DFT results

With r²SCAN, we obtain for a (110) slab of Sc₆As₂S (C2/m) (film thickness 3.5 Å) a mean distance to the nearest neighbour of 2.589 Å, a distance between the film's outermost nuclei of 2.733 Å and a shortest distance between two atoms of 2.413 Å. With rSCAN, we obtain for Ca₂IrRhO₆ (C2/m) a density of states within about 0.4 eV of the Fermi level of 0.558 states/eV per atom and a largest spin moment on one atom of 0.000 μB.